1. orthorhombic Ni₂Si in Pnma, #62, interstitial fluorine (Fᵢ): r2SCAN meta-GGA relaxation volume V_rel calculated with a supercell of 192 lattice sites 14.2 Å³, nearest defect atom–Si distance 1.72 Å, Bader charge of the F defect atom -0.94 e
2. cubic Cu in Fm-3m, #225, interstitial chlorine (Clᵢ), most stable site, Cl next to 6 Cu: r2SCAN meta-GGA (remark: rough, from a coarse k-mesh) relaxation volume 27.6 Å³
3. Ir, interstitial helium (Heᵢ), in the lowest form on its migration path: RPBE (remark: the same calculation in PBEsol missed its lab check) relaxation volume 8.1 Å³
4. Si, defect pair of a substitutional nitrogen impurity and interstitial oxygen (N_Si–Oᵢ), in its lowest form at each charge: r2SCAN meta-GGA ΔV_rel (q = +1, E_F = E_V) -14.8 Å³, charge-state +1 relaxation volume, Fermi level pinned to the conduction band edge -17.6 Å³, lowest (most negative or least positive) strain derivative of the formation energy among defect orientations, (001) biaxial tension, charge state +1, Fermi level at the valence band maximum 104 meV/%, biaxial strain coefficient of the defect formation energy ((001) plane, tensile positive), highest value over all orientations, charge state +1, Fermi energy at the valence-band edge 118 meV/%, dE_f/dε for uniaxial stress ∥ [110] (ε > 0 in tension, q = +1, E_F = E_VBM, min. over orientations) 8 meV/%, formation energy change per unit tensile strain under [110] uniaxial stress, highest value over orientations, q = +1, E_F at the valence band maximum 103 meV/%
5. monoclinic InGaZnO₄ in P2/m, #10, defect pair of a nitrogen dopant on an oxygen site and a tin dopant on an indium site (NO–SnIn), with its cations ordered, in its lowest form at each charge: r2SCAN meta-GGA (remark: the pair may not be bound; not checked against measurements) ΔV_rel (q = +1, E_F = E_V) 2.9 Å³, charge-state +1 relaxation volume, Fermi level pinned to the conduction band edge 6.0 Å³
6. θ-Al₂O₃ in C2/m, #12, defect pair of a magnesium dopant on an aluminum site and interstitial hydrogen (Mg_Al–Hᵢ), in its lowest form at each charge: DD-r2SCAN (remark: the pair may not be bound; not checked against measurements) ΔV_rel (q = -2, E_F = E_V) 11.0 Å³, charge-state -2 relaxation volume, Fermi level pinned to the conduction band edge -3.5 Å³, linear strain dependence of the formation energy under in-plane biaxial tension on (001), defect charge -2, Fermi level pinned at the valence band edge -203 meV/%, strain derivative of the defect formation energy under uniaxial tension along [100], charge state -2, Fermi level at the VBM -75 meV/%
7. beta-Ga2O3 in C2/m, Zn on Ga's site next to a vacancy of Ga, in the lowest form on its migration path: r2SCAN meta-GGA (remark: the pair may not be bound; a rival form or path lies close; an unsure charge correction; not checked against measurements) ΔV_rel (q = -4, E_F = E_V) 8.9 Å³, charge-state -4 relaxation volume, Fermi level pinned to the conduction band edge -20.0 Å³
8. L12 Al₃Sc, nickel dopant on a scandium site (NiSc): r2SCAN meta-GGA (remark: not checked against measurements) relaxation volume -5.0 Å³, lowest (most negative or least positive) strain derivative of the formation energy among defect orientations, (001) biaxial tension 23 meV/%, (dE_f/dε_∥)_max over orientations, (001) biaxial strain, tension positive 95 meV/%, minimum ∂E_form/∂ε over orientations, uniaxial tension along [100] with lateral relaxation -20 meV/%, dE_f/dε for uniaxial stress ∥ [100] (ε > 0 in tension, max. over orientations) 39 meV/%
9. rutile SnO2 in P42/mnm, vacancy of O next to a vacancy of Sn, in its lowest form at each charge: r2SCAN meta-GGA (remark: not checked against measurements) ΔV_rel (q = -1, E_F = E_V) 5.6 Å³, charge-state -1 relaxation volume, Fermi level pinned to the conduction band edge -3.0 Å³
10. monoclinic ordered Hf₀.₅Zr₀.₅O₂ in Pc, #7, germanium dopant on a hafnium site (GeHf), an ordered alloy, in its lowest form at each charge: DD-r2SCAN (remark: not checked against measurements) ΔV_rel (q = +1, E_F = E_V) -0.3 Å³, charge-state +1 relaxation volume, Fermi level pinned to the conduction band edge 1.9 Å³
11. orthorhombic TiSi₂ in Cmcm, #63, Hᵢ migration, at the highest saddle for diffusion within the (010) plane, H next to 1 Ti and 3 Si: r2SCAN meta-GGA (remark: rough, from a coarse k-mesh) relaxation volume 3.2 Å³
12. wurtzite AlN in P63mc, As on N's site next to a vacancy of N, in the lowest form on its migration path: DD-r2SCAN (remark: a rival form or path lies close; not checked against measurements) ΔV_rel (q = +1, E_F = E_V) 15.8 Å³, charge-state +1 relaxation volume, Fermi level pinned to the conduction band edge 22.8 Å³